* Pb₃CGe₂ in P4̄m2: MACE-MPA-0 (machine-learned potential) volume 27.0 Å³/atom
* SrInAlS4 in P4/nbm, on the lattice of SrGaAlS4: evGW@r2SCAN calculated band gap 4.72 eV
* lanthanum yttrium copper oxide La₂YCu₃O₆ in C2/m, +3% equibiaxial strain in (001): r2SCAN calculated smallest direct gap 2.806 eV
* C₈H₅ClN₄ in P1̄, at a pressure of 4.5 GPa: rVV10 electron effective mass 1.12 m_e
* barium aluminum gallium oxide BaAl₂Ga₂O₇ in P6₃/m, at a pressure of 4.5 GPa: PBEsol elastic constant C13 99.69 GPa, elastic constant C33 326.5 GPa, elastic constant C44 74.50 GPa, Poisson's ratio (Hill average) 0.304, longitudinal speed of sound in a polycrystal 7.292 km/s, transverse speed of sound in a polycrystal 3.869 km/s
* MnNiSeS in Pmm2, +2% uniaxial strain along [010]: rSCAN density of states within about 0.2 eV of the Fermi level 0.520 states/eV per atom, mean Fermi velocity 3.200 10⁵ m/s
* Hf-Fe-Al compound Hf₅Fe₄Al in P4/mmm: PBEsol Young's modulus (Hill average) 164.1 GPa, elastic constant C11 264.0 GPa, elastic constant C12 88.38 GPa, elastic constant C13 138.1 GPa, elastic constant C33 202.2 GPa, elastic constant C44 66.45 GPa
* Rb2SrZn2S4 in C2/m, on the lattice of Cs2SrZn2S4: PBEsol bulk modulus 19 GPa
* Ta₂GaC MAX phase in P6₃/mmc, -2% equibiaxial strain in (0001): GAM volume 13.7 Å³/atom
* Au-Ag compound AuAg₄ in Immm: r2SCAN+rVV10 volume 17.0 Å³/atom
* Mo-Pt compound MoPt₄ in R3̄m: MACE-MPA-0 (machine-learned potential) elastic constant C44 48.78 GPa, Poisson's ratio (Hill average) 0.379, longitudinal speed of sound in a polycrystal 4.277 km/s, transverse speed of sound in a polycrystal 1.888 km/s, elastic Debye temperature 253.9 K
* montroydite (HgO) in Pnma, -2.4% uniaxial strain along [010], other dimensions held: HSE06+D3(BJ) calculated smallest direct gap 2.554 eV, median energy of the optical transitions 6.709 eV
* C₁₀H₁₆N₂O₃Te₄ in C2/c: rVV10 (remark: without LO-TO splitting) highest zone-center phonon 3155 cm-1
* Mn-Ni-Zn compound MnNiZn₂ in I4/mmm, at a pressure of 3 GPa: SevenNet-l3i5 (machine-learned potential) volume 12.7 Å³/atom
* hexaiododisilane in R3̄: mTASK hole mass (harmonic mean over directions) 1.938 m_e
* Pd-Au-Cu-Sn compound Pd₄AuCuSn₂ in Pmmm, -4.5% equibiaxial strain in (001): r2SCAN (remark: without LO-TO splitting) highest zone-center phonon 231 cm-1
* Fe-Co-Cd compound Fe₁₄CoCd in Cmmm, +2.4% biaxial strain parallel to (001), zero out-of-plane strain: PBEsol (remark: doubtful) energy relative to the unstrained cell 15.00 meV/atom
* Ba3Mg3In2Ga in P-62m: TM density of states within about 0.2 eV of the Fermi level 0.949 states/eV per atom
* GdCdAsO in P4/nmm, on the lattice of GdZnAsO: LC-ωPBE largest spin moment on one atom 6.808 μB
* LiSc2OsO6 in P21/c, +1.5% biaxial strain in the (001) plane, other dimensions held: PBEsol largest spin moment on one atom 1.983 μB, energy relative to the unstrained cell 4.849 meV/atom, mean in-plane stress, positive in tension 5.297 GPa
* La-Pt-Ni compound La₂PtNi in Pmc2₁: r2SCAN volume 24.1 Å³/atom
* Nb-Co-Pt compound NbCo₄Pt in F4̄3m: HSE06 (remark: doubtful) formation energy -0.31 eV/atom
* W-Mo-Ni compound WMoNi₂ in P4/mmm: SevenNet-l3i5 (machine-learned potential) elastic constant C44 125.1 GPa, Poisson's ratio (Hill average) 0.379, longitudinal speed of sound in a polycrystal 5.290 km/s, transverse speed of sound in a polycrystal 2.333 km/s, elastic Debye temperature 330.5 K
* Pd-Pt-Ni compound Pd₃Pt₂Ni₃ in R3m: PBEsol lattice constant a 2.690 Å, lattice constant c 51.12 Å, density 13.78 g/cm³, mean distance to the nearest neighbour 2.595 Å, shortest distance from Pt to its first shell of neighbours 2.582 Å, longest distance from Pt to its first shell of neighbours 2.802 Å